{"formula": "reactant complex of the gas-phase protolysis Pt(CH3)2CpCl + HCl → Pt(CH3)CpCl2 + CH4", "case": "singlet state", "xc": "PBE0-D3(BJ)//ωB97X-D3(BJ)", "remark": "not checked against measurements", "enthalpy at 298 K relative to the separated reactants [kJ/mol]": -35.8}
{"formula": "ligand-exchange intermediate for In(C2H5)2Cl(g) + Zn(C2H5)2(g) → In(C2H5)3(g) + Zn(C2H5)Cl(g)", "case": "off-pathway species, S = 0, with both reactant-side and product-side bonds", "xc": "PW6B95-D3(BJ)//ωB97X-D3(BJ)", "remark": "not checked against measurements", "enthalpy at 298 K relative to the separated reactants [kJ/mol]": -59.2}
{"formula": "the reactant complex of the gas-phase protolysis Ir(CH3O)F5 + CH3OH → Ir(CH3O)2F4 + HF", "case": "quartet", "xc": "r2SCAN-D4//ωB97X-D3(BJ)", "remark": "not checked against measurements; strong spin-orbit coupling is left out", "enthalpy at 298 K relative to the separated reactants [kJ/mol]": 17.9}
{"formula": "RC for the gas-phase protolysis Mo(N(CH3)2)4 + HCOOH → Mo(N(CH3)2)3(HCOO) + HN(CH3)2", "case": "singlet state", "xc": "PW6B95-D3(BJ)//ωB97X-D3(BJ)", "remark": "not checked against measurements", "enthalpy at 298 K relative to the separated reactants [kJ/mol]": -35.5}
{"formula": "the reactant complex of the gas-phase ligand exchange IrHF5 + SiH4 → IrH2F4 + SiH3F", "case": "quartet", "xc": "ωB97M-V//ωB97X-D3(BJ)", "remark": "not checked against measurements; strong spin-orbit coupling is left out", "enthalpy at 298 K relative to the separated reactants [kJ/mol]": -2.5}
{"formula": "product complex of the gas-phase protolysis Ni(CH2CHCH2)Cp + CH3CH(CH3)OH → Ni(CH3CH(CH3)O)Cp + CH3CHCH2", "case": "singlet state", "xc": "PBE0-D3(BJ)//ωB97X-D3(BJ)", "remark": "not checked against measurements", "enthalpy at 298 K relative to the separated reactants [kJ/mol]": -2.2}
{"formula": "the product complex of the gas-phase ligand exchange TaH3(CH3O)2 + AlH3 → TaH4(CH3O) + AlH2(CH3O)", "case": "singlet", "xc": "ωB97M-V//ωB97X-D3(BJ)", "remark": "not checked against measurements", "enthalpy at 298 K relative to the separated reactants [kJ/mol]": -144.0}
{"formula": "reactant complex of the gas-phase abstraction Rh(EtCp)(chd) + CH3 → Rh(cyclo[C(CH2CH2)CHCHCHCH])(chd) + CH4", "case": "doublet; chd: 1,3-cyclohexadiene", "xc": "PBE0-D3(BJ)//ωB97X-D3(BJ)", "remark": "not checked against measurements", "enthalpy at 298 K relative to the separated reactants [kJ/mol]": -5.7}
{"formula": "entrance-channel complex of the gas-phase Sc(NH2)2Br + NH3 → Sc(NH2)3 + HBr protolysis", "case": "singlet state", "xc": "PBE0-D3(BJ)//ωB97X-D3(BJ)", "remark": "not checked against measurements", "enthalpy at 298 K relative to the separated reactants [kJ/mol]": -116.7}
{"formula": "reactant-side complex (gas-phase ligand exchange, Al(C2H5)2(CH3) + Zn(C2H5)2 → Al(C2H5)3 + Zn(C2H5)(CH3))", "case": "singlet state", "xc": "PBE0-D3(BJ)//ωB97X-D3(BJ)", "remark": "not checked against measurements", "enthalpy at 298 K relative to the separated reactants [kJ/mol]": -47.8}
{"formula": "ligand-exchange intermediate for MoBr4(g) + BCl3(g) → MoBr3Cl(g) + BBrCl2(g)", "case": "multiplicity = 3, bonds present: both old and new", "xc": "PBE0-D3(BJ)//ωB97X-D3(BJ)", "remark": "not checked against measurements", "enthalpy at 298 K relative to the separated reactants [kJ/mol]": 6.8}
{"formula": "ligand-exchange intermediate for RhCl3(g) + BBr3(g) → RhBrCl2(g) + BBr2Cl(g)", "case": "singlet state, after bond formation but before bond cleavage", "xc": "r2SCAN-D4//ωB97X-D3(BJ)", "remark": "not checked against measurements; a ground state's spin is unsure", "enthalpy at 298 K relative to the separated reactants [kJ/mol]": -101.6}
{"formula": "reactant complex of the gas-phase silylation Ir(acac)(CO)2 + Si2Cl6 → Ir(SiCl3)(CO)2 + SiCl3OC(CH3)(CHC(CH3)(O))", "case": "singlet; acac: acetylacetonate", "xc": "PW6B95-D3(BJ)//ωB97X-D3(BJ)", "remark": "not checked against measurements", "enthalpy at 298 K relative to the separated reactants [kJ/mol]": -30.8}
{"formula": "the reactant complex of the gas-phase reaction MoCp2 + SiH3NHSiH3 → MoH(N(SiH3)2)Cp2", "case": "triplet; second reactant: a molecular model of an imide bridge; surface modeled: silicon nitride", "xc": "ωB97M-V//ωB97X-D3(BJ)", "remark": "not checked against measurements", "enthalpy at 298 K relative to the separated reactants [kJ/mol]": -25.8}
{"formula": "the reactant complex of the gas-phase reaction MoH2Cp2 + SiCl(OSiH3)3 → MoHCp2Cl + SiH(OSiH3)3", "case": "singlet; second reactant: a molecular model of a chloride; surface modeled: silica", "xc": "r2SCAN-D4//ωB97X-D3(BJ)", "remark": "not checked against measurements", "enthalpy at 298 K relative to the separated reactants [kJ/mol]": -26.8}
{"formula": "ligand-exchange intermediate for Hf(CH3)Cl3(g) + Al(CH3)3(g) → Hf(CH3)2Cl2(g) + Al(CH3)2Cl(g)", "case": "singlet state, after bond formation but before bond cleavage", "xc": "PBE0-D3(BJ)//ωB97X-D3(BJ)", "remark": "not checked against measurements", "enthalpy at 298 K relative to the separated reactants [kJ/mol]": -62.1}